r2SCAN+rVV10 gives the reaction Ge-Ge + HF → Ge-F + H-Ge of one molecule with one Ge-Ge bond in amorphous GeSe (at one 2.5 Å bond picked for a low product, with the attacked Ge bonded to 3 Se and 1 Ge, and the leaving Ge to 4 Ge at angles of 82°, 107° and 112° to the bond) (remark: a learned potential made the glass) a change in zero-point energy on forming the prereaction complex from the gas-phase molecule and the empty glass of 0.04 eV, a zero-point vibrational energy (ZPVE) correction to the saddle-point energy relative to the free molecule and the gas-free glass of -0.06 eV and a reaction-energy zero-point correction ΔZPE (free gas and pristine glass as reference) of 0.00 eV.